Simulation summary

## am-In2O3, In atom (with a share of the trapped electrons; neighbours O at 2.14, 2.15, 2.17, 2.18 and 2.27 Å; nearest metal In at 3.12 Å; 2.39 Å from the defect) at an O vacancy (charge 0; the missing O was bonded to 3 In; nearest metals In at 1.9 Å, In at 2.4 Å, In at 3.1 Å, In at 3.7 Å and In at 3.8 Å)
r²SCAN results
remark: not checked against measurements; a learned potential made the glass; the structure isn't a minimum in HSE06; it may ionize in a larger cell; includes a lasting rearrangement of the glass; with the core hole its sign may differ
initial-state In 1s binding-energy shift (relative to its element's mean in the defect-free film): 0.35 eV
initial-state In 1s binding-energy shift (relative to the same atom without the defect): 0.32 eV

## am-InGaZnO4, In atom (bonded to 6 O; 3.95 Å from the defect) at an O vacancy holding one H (charge +1; as H on metal; the missing O was bonded to 2 Ga and 1 Zn; nearest metals Ga at 1.8 Å, Zn at 1.8 Å, Ga at 2.9 Å, Zn at 3.8 Å and Ga at 3.9 Å)
r²SCAN results
remark: not checked against measurements; a learned potential made the glass; without the cell's charged background, about 0.2 eV higher per unit of positive charge; with the core hole its sign may differ
initial-state In 1s binding-energy shift (relative to its element's mean in the defect-free film): 0.30 eV
initial-state In 1s binding-energy shift (relative to the same atom without the defect): -0.01 eV

## amorphous 3:1:1 indium-gallium-zinc oxide, In atom (bonded to 5 O; 3.13 Å from the defect) at interstitial H (charge +1; as a hydroxyl; nearest metals Zn at 2.4 Å, In at 2.6 Å, Ga at 2.7 Å, In at 3.1 Å and In at 3.1 Å)
r²SCAN results
remark: not checked against measurements; a learned potential made the glass; without the cell's charged background, about 0.2 eV higher per unit of positive charge; with the core hole its sign may differ
initial-state In 1s binding-energy shift (relative to its element's mean in the defect-free film): -0.10 eV
initial-state In 1s binding-energy shift (relative to the same atom without the defect): -0.01 eV

## amorphous 2:2:1 indium-gallium-zinc oxide, In atom (bonded to 6 O; 3.35 Å from the defect) at interstitial H (charge -1; as H on metal; nearest metals In at 1.9 Å, In at 2.0 Å, Ga at 2.8 Å, Ga at 3.0 Å and In at 3.3 Å)
r²SCAN results
remark: not checked against measurements; a learned potential made the glass; usually not the lowest form at this charge; without the cell's charged background, about 0.2 eV higher per unit of positive charge; with the core hole its sign may differ
initial-state In 1s binding-energy shift (relative to its element's mean in the defect-free film): -0.46 eV
initial-state In 1s binding-energy shift (relative to the same atom without the defect): -0.09 eV

## amorphous In-Zn mixed oxide with a molar In-to-Zn ratio of 2:1, In atom (bonded to 6 O; 3.79 Å from the defect) at interstitial H (charge +1; as a hydroxyl; nearest metals Zn at 2.3 Å, In at 2.6 Å, In at 2.6 Å, Zn at 2.6 Å and In at 2.9 Å)
r²SCAN results
remark: not checked against measurements; a learned potential made the glass; without the cell's charged background, about 0.2 eV higher per unit of positive charge; with the core hole its sign may differ
initial-state In 1s binding-energy shift (relative to its element's mean in the defect-free film): 0.13 eV
initial-state In 1s binding-energy shift (relative to the same atom without the defect): -0.05 eV

## amorphous In-Ga mixed oxide with a molar In-to-Ga ratio of 3:1, In atom (bonded to 6 O; to 5 O without the defect; 3.86 Å from the defect) at interstitial H (charge -1; as H on metal; nearest metals Ga at 1.5 Å, In at 2.3 Å, In at 2.5 Å, In at 3.3 Å and Ga at 3.4 Å)
r²SCAN results
remark: not checked against measurements; a learned potential made the glass; usually not the lowest form at this charge; includes a lasting rearrangement of the glass; without the cell's charged background, about 0.2 eV higher per unit of positive charge; with the core hole its sign may differ
initial-state In 1s binding-energy shift (relative to its element's mean in the defect-free film): 0.09 eV
initial-state In 1s binding-energy shift (relative to the same atom without the defect): 0.04 eV

## amorphous In-Ga oxide (In:Ga = 1:1), In atom (neighbours O at 2.10, 2.16, 2.20, 2.22 and 2.57 Å; H at 1.91 Å; nearest metal In at 3.22 Å; 1.91 Å from the defect) at an O vacancy holding one H (charge +1; as H on metal; the missing O was bonded to 4 In; nearest metals In at 2.2 Å, In at 2.3 Å, In at 2.4 Å, In at 2.5 Å and In at 3.7 Å)
r²SCAN results
remark: not checked against measurements; a learned potential made the glass; without the cell's charged background, about 0.2 eV higher per unit of positive charge; with the core hole its sign may differ
initial-state In 1s binding-energy shift (relative to its element's mean in the defect-free film): 0.30 eV
initial-state In 1s binding-energy shift (relative to the same atom without the defect): 0.26 eV

## amorphous 5:1:6 indium-gallium-zinc oxide, In atom (neighbours O at 2.01, 2.04, 2.12 and 2.31 Å; nearest metal Zn at 3.07 Å; 2.22 Å from the defect) at an O vacancy (charge +2; the missing O was bonded to 2 In and 1 Ga; nearest metals In at 2.2 Å, Ga at 2.5 Å, Zn at 3.2 Å, Zn at 3.3 Å and In at 3.3 Å)
r²SCAN results
remark: not checked against measurements; a learned potential made the glass; includes a lasting rearrangement of the glass; without the cell's charged background, about 0.2 eV higher per unit of positive charge; with the core hole its sign may differ
initial-state In 1s binding-energy shift (relative to its element's mean in the defect-free film): 0.70 eV
initial-state In 1s binding-energy shift (relative to the same atom without the defect): 0.72 eV